Q: What does DFT-HSE06 give for orthorhombic MgZn2SSe2 (space group #44)?
A: The atomic volume is 23 Å³ per atom.

Q: What does DFT-PBEsol give for orthorhombic LaY2RhPd2Si3 (space group #38)?
A: The atomic volume is 19 Å³ per atom.

Q: What does EAM (force field) give for rhombohedral Fe3Ni5 (space group #166) (external pressure of 2.5 GPa)?
A: The atomic volume is 11 Å³ per atom.

Task: estimate the DFT-PBEsol result for tetragonal ScPt2Cd (space group #123).
Answer: atomic volume 17 Å³ per atom